* anti-CdI2-type dititanium monoxide (P-3m1): MS0 density of states N(E) averaged over approximately EF ± 0.2 eV 0.322 states/eV per atom, mean carrier speed at the Fermi energy 4.383 10⁵ m/s
* orthorhombic MoW2 (Cmcm), +2.4% biaxial strain in the (001) plane: HSE06 density of states N(E) averaged over approximately EF ± 0.2 eV 0.355 states/eV per atom
* hexagonal AuAlB4 (P6/mmm), at 9 GPa: LDA density of states N(E) averaged over approximately EF ± 0.2 eV 0.136 states/eV per atom
* hexagonal WZnN2 (P6_3mc), at 20 GPa: PBEsol density of states N(E) averaged over approximately EF ± 0.2 eV 0.023 states/eV per atom
* Hf3Ir2PdGaAl2 (Amm2): LDA density of states N(E) averaged over approximately EF ± 0.2 eV 0.429 states/eV per atom
* tetragonal ordered PtIn0.75Al0.25 (I4/mmm): PBEsol density of states N(E) averaged over approximately EF ± 0.2 eV 0.373 states/eV per atom
* tetragonal In4AuPd5 (P4/mmm): MS-B86bl density of states N(E) averaged over approximately EF ± 0.2 eV 0.345 states/eV per atom
* tetragonal Al3Cu2Ni2 (I4mm), +1.2% biaxial strain in the (001) plane: TM density of states N(E) averaged over approximately EF ± 0.2 eV 0.343 states/eV per atom
* Hf3B2N (P-3m1), -1.2% uniaxial strain along [0001]: r²SCAN density of states N(E) averaged over approximately EF ± 0.2 eV 0.240 states/eV per atom, ΔE vs. the undeformed cell 1.681 meV atom⁻¹, uniaxial stress (tension positive) -3.535 GPa
* Cu3Ag (Pm-3m), on the lattice of Pt3Ag: r2SCAN+SOC density of states N(E) averaged over approximately EF ± 0.2 eV 0.357 states/eV per atom
* Sc4AuAg2Cd (R-3m): SCAN density of states N(E) averaged over approximately EF ± 0.2 eV 0.654 states/eV per atom
* tetragonal Ag3Li4 (I4/mmm), on the lattice of Mg4Ag3: PBEsol density of states N(E) averaged over approximately EF ± 0.2 eV 0.331 states/eV per atom